Simulation summary

- zinc-blende InAs (space group F-43m), interstitial Fe, with the pure elements as reservoirs: rev-vdW-DF2 with HSE06 band edges (remark: a lower state may be missing; not checked against measurements) energy of defect formation with the Fermi level at the gap centre 1.68 eV, energetically most favorable charge state, Fermi level halfway between VBM and CBM 2 e
- sinoite (disilicon dinitride oxide), Sc atom occupying a Si lattice site (Sc_Si), with the pure elements as reservoirs: rev-vdW-DF2 with HSE06 band edges (remark: not converged with the cell's size; not checked against measurements) energy of defect formation with the Fermi level at the gap centre -0.06 eV, energetically most favorable charge state, Fermi level halfway between VBM and CBM -1 e
- α-quartz silicon(IV) oxide (space group P3₂21, #154), Ir atom occupying a Si lattice site (Ir_Si), with the pure elements as reservoirs: r²SCAN with HSE06 band edges (remark: not converged with the cell's size; not checked against measurements) energy of defect formation with the Fermi level at the gap centre 10.27 eV, energetically most favorable charge state, Fermi level halfway between VBM and CBM 0.00 e
- fluorite calcium difluoride, Mg atom occupying a Ca lattice site (Mg_Ca), with the pure elements as reservoirs: rev-vdW-DF2 with HSE06 band edges (remark: not checked against measurements) energy of defect formation with the Fermi level at the gap centre 1.99 eV, energetically most favorable charge state, Fermi level halfway between VBM and CBM 0.00 e
- 2H-molybdenum(IV) telluride, Cu interstitial defect (Cuᵢ), with the pure elements as reservoirs: r²SCAN+rVV10 with HSE06 band edges (remark: a lower state may be missing; not checked against measurements) energy of defect formation with the Fermi level at the gap centre 0.94 eV, energetically most favorable charge state, Fermi level halfway between VBM and CBM 1 e
- CdI2-type hafnium(IV) sulfide, F interstitial defect (Fᵢ), with the pure elements as reservoirs: HSE06 (remark: a lower state may be missing; not checked against measurements) energy of defect formation with the Fermi level at the gap centre -1.80 eV, energetically most favorable charge state, Fermi level halfway between VBM and CBM -1 e, E_form at the VBM (q = +1) -2.16 eV, E_form at the VBM (q = -1) -0.89 eV
- ZnTe (space group F-43m), Ta on Zn's site, with the pure elements as reservoirs: HSE06 (remark: a hybrid suits this metal reservoir poorly; not checked against measurements) energy of defect formation with the Fermi level at the gap centre 3.06 eV, energetically most favorable charge state, Fermi level halfway between VBM and CBM 1 e, E_form at the VBM (q = +2) 1.71 eV, E_form at the VBM (q = +1) 1.90 eV, E_form at the VBM (q = 0) 3.54 eV, E_form at the VBM (q = -1) 5.56 eV
- h-BN (space group P63/mmc), Ru on B's site, with the pure elements as reservoirs: HSE06 (remark: a hybrid suits this metal reservoir poorly; not checked against measurements) energy of defect formation with the Fermi level at the gap centre 7.40 eV, energetically most favorable charge state, Fermi level halfway between VBM and CBM 0.00 e, E_form at the VBM (q = +1) 5.48 eV, E_form at the VBM (q = 0) 7.40 eV, E_form at the VBM (q = -1) 10.78 eV, E_form at the VBM (q = -2) 15.96 eV
- 2H-tungsten(IV) selenide, H atom occupying a Se lattice site (H_Se), with the pure elements as reservoirs: r²SCAN+rVV10 with HSE06 band edges (remark: not checked against measurements) energy of defect formation with the Fermi level at the gap centre 2.79 eV, energetically most favorable charge state, Fermi level halfway between VBM and CBM 0.00 e
- alpha-aluminium trifluoride (space group R3̄c, #167), Cr atom occupying an Al lattice site (Cr_Al), with the pure elements as reservoirs: rev-vdW-DF2 with HSE06 band edges (remark: not checked against measurements) energy of defect formation with the Fermi level at the gap centre 3.80 eV, energetically most favorable charge state, Fermi level halfway between VBM and CBM 0.00 e
- 3C-SiC (space group F-43m), Sc on Si's site, with the pure elements as reservoirs: HSE06 (remark: a hybrid suits this metal reservoir poorly; not checked against measurements) energy of defect formation with the Fermi level at the gap centre 2.63 eV, energetically most favorable charge state, Fermi level halfway between VBM and CBM -1 e, E_form at the VBM (q = 0) 3.19 eV, E_form at the VBM (q = -1) 3.74 eV
- ferroelectric lithium metatantalate, Gd atom occupying a Li lattice site (Gd_Li), with the pure elements as reservoirs: rev-vdW-DF2 with HSE06 band edges (remark: the guest's 4f shell is frozen; not checked against measurements) energy of defect formation with the Fermi level at the gap centre -3.53 eV, energetically most favorable charge state, Fermi level halfway between VBM and CBM 2 e
- cubic strontium titanium trioxide, Ni atom occupying a Sr lattice site (Ni_Sr), with the pure elements as reservoirs: r²SCAN with HSE06 band edges (remark: not checked against measurements) energy of defect formation with the Fermi level at the gap centre 6.38 eV, energetically most favorable charge state, Fermi level halfway between VBM and CBM 0.00 e
- cubic dysprosium sesquioxide, F atom occupying an O lattice site (F_O), with the pure elements as reservoirs: HSE06 (remark: the guest's 4f shell is frozen; not checked against measurements) energy of defect formation with the Fermi level at the gap centre -1.24 eV, energetically most favorable charge state, Fermi level halfway between VBM and CBM 1 e, E_form at the VBM (q = +1) -3.98 eV, E_form at the VBM (q = 0) 1.02 eV
- rhombohedral ZnInGaO₄ (IGZO) (space group R3m, #160), Sn atom occupying a Zn lattice site (Sn_Zn), with the pure elements as reservoirs: HSE06 (remark: not checked against measurements) energy of defect formation with the Fermi level at the gap centre -1.21 eV, energetically most favorable charge state, Fermi level halfway between VBM and CBM 2 e, E_form at the VBM (q = +2) -4.25 eV
- periclase (magnesium monoxide), Ba atom occupying a Mg lattice site (Ba_Mg), with the pure elements as reservoirs: r²SCAN with HSE06 band edges (remark: not converged with the cell's size; not checked against measurements) energy of defect formation with the Fermi level at the gap centre 5.96 eV, energetically most favorable charge state, Fermi level halfway between VBM and CBM 0.00 e
- indium monoantimonide-I, F atom occupying a Sb lattice site (F_Sb), with the pure elements as reservoirs: r²SCAN+rVV10 with HSE06 band edges (remark: an unsure finite-size correction; not checked against measurements) energy of defect formation with the Fermi level at the gap centre -1.58 eV, energetically most favorable charge state, Fermi level halfway between VBM and CBM 0.00 e
- α-tin(II) oxide (space group P4/nmm, #129), Mg interstitial defect (Mgᵢ), with the pure elements as reservoirs: r²SCAN+rVV10 with HSE06 band edges (remark: an unsure finite-size correction; a lower state may be missing; not checked against measurements) energy of defect formation with the Fermi level at the gap centre 0.86 eV, energetically most favorable charge state, Fermi level halfway between VBM and CBM 2 e
- cubic In₃AlAs₄ (space group P4̄3m, #215), Mg atom occupying an Al lattice site (Mg_Al), an ordered alloy, with the pure elements as reservoirs: r²SCAN+rVV10 with HSE06 band edges (remark: not checked against measurements) energy of defect formation with the Fermi level at the gap centre 0.33 eV, energetically most favorable charge state, Fermi level halfway between VBM and CBM -1 e
- α-Ga2O3 (space group R-3c), W on Ga's site, with the pure elements as reservoirs: r²SCAN with HSE06 band edges (remark: not checked against measurements) energy of defect formation with the Fermi level at the gap centre -0.80 eV, energetically most favorable charge state, Fermi level halfway between VBM and CBM 3 e
- 2H-moly disulfide (space group P6₃/mmc, #194), Sn atom occupying a S lattice site (Sn_S), with the pure elements as reservoirs: rev-vdW-DF2 with HSE06 band edges (remark: not converged with the cell's size; not checked against measurements) energy of defect formation with the Fermi level at the gap centre 2.86 eV, energetically most favorable charge state, Fermi level halfway between VBM and CBM -1 e
- Cu2O (space group Pn-3m), N on O's site, with the pure elements as reservoirs: r²SCAN with HSE06 band edges (remark: not checked against measurements) energy of defect formation with the Fermi level at the gap centre 2.75 eV, energetically most favorable charge state, Fermi level halfway between VBM and CBM -1 e
- YAl3N4 (space group Cm), interstitial C, an ordered alloy, with the pure elements as reservoirs: r²SCAN with HSE06 band edges (remark: a lower state may be missing; not checked against measurements) energy of defect formation with the Fermi level at the gap centre 2.60 eV, energetically most favorable charge state, Fermi level halfway between VBM and CBM 1 e
- zinc-blende AlAs (space group F-43m), H on As's site, with the pure elements as reservoirs: r²SCAN with HSE06 band edges (remark: not checked against measurements) energy of defect formation with the Fermi level at the gap centre 3.89 eV, energetically most favorable charge state, Fermi level halfway between VBM and CBM 0.00 e